Calculated properties

single Mo adatom on Mn-substituted Ta(110) (Mn in 1/4 of the top layer) / RPBE (remark: the same calculation in r2SCAN+rVV10 missed its lab check on metal adatoms; the clean slab's structure differs between functionals; the added element's arrangement is assumed) / energy of adsorption from the free atom (negative for stable adsorption) -5.070 eV
hydroxyl-terminated α-Al2O3(0001) (15.3 μ-OH/nm²), band of the O-H stretch of weakly hydrogen-bonded OH bonded to two Al (one mode per cell) at the reacting site after the step O-MoCl4* + H2O → O-MoCl3(OH)* + HCl (earlier: MoCl5 binds at O-H and loses Cl as HCl), computational cell 1.4 nm² in area / rev-vdW-DF2 (remark: such values missed their lab check in r2SCAN+rVV10; the product may have lower forms) / harmonic frequency 3670 cm-1